Calculated properties

| Crystal | System | Method | Remark | Result |
|---|---|---|---|---|
| InGaZnO4 in a low-density amorphous state at 4.75 g/cm³ | O atom (neighbours Ga at 1.84 Å (which has 4 O), In at 2.12 Å (5 O), In at 2.12 Å (5 O)), defect-free, quenched sample 5 | r²SCAN ΔSCF | not checked against measurements; a learned potential made the glass | XPS chemical shift ΔEb of the O 1s level relative to its mean in the defect-free film -0.05 eV |
| AlCl3 adsorbed on amorphous SiO2 with 4.1 F per nm² | coverage 0.69 per nm², intact | rev-vdW-DF2//r²SCAN+rVV10 | not checked against measurements; one small patch, and a learned potential made the glass; the surface is metastable, as it has a lower form | adsorption energy relative to ½ Al2Cl6 -0.07 eV |